Simulation summary

When SiSn (#186) (+1% biaxial strain in the (0001) plane) is calculated with r²SCAN, the lattice parameter along the a axis is 4.280 Å, the c is 6.969 Å, the ρ_calc is 4.410 g/cm3, the average nearest-neighbor distance ⟨dNN⟩ is 2.618 Å, the shortest Si nearest-neighbour distance is 2.618 Å and the largest Si–ligand distance in the first coordination shell is 2.619 Å.
When NbSc2Sb (#123) is calculated with LDA, the mean density of states in a window of roughly ±0.2 eV centred on EF is 1.218 states/eV per atom and the mean Fermi velocity ⟨vF⟩ is 2.885 10⁵ m/s.